DFT results

We ran r2SCAN on the (1 1̄ 1) surface plane of Sr₃₂Ge₈N₃₁Cl (P1, #1) (remark: perhaps lowered by a distortion) and found that its surface energy is 0.6 J/m2.

We ran r2SCAN on the (0 1 0) surface plane of Ca₂NiTeO₆ (P2₁/c, #14) and found that its surface energy is 1.4 J/m2.

When the (1 1 0) surface plane of Mg₂AsCl (I4̄2d, #122) is calculated with r²SCAN+rVV10, the surface energy is 0.6 J/m2.

We ran r2SCAN on the (101̄0) surface plane of ScWN₃ (R3c, #161) and found that its surface energy is 1.8 J/m2.